First-principles data

- hexagonal La2O3 (space group P-3m1), Al on La's site next to Sr on La's site, charge 0, spin 1/2, about C1 symmetry, nucleus: La with 7 O at 2.36 to 2.78 Å, 2.71 Å from the atom with the most spin: DD-PBE0 on HSE06 geometries (remark: a lower, rearranged state exists; the isotropic part lacks core polarization) isotropic hyperfine constant a_iso of ¹³⁹La -12.6 MHz, anisotropic HF constant b of ¹³⁹La (defined by A∥ = a + 2b) -1.50 MHz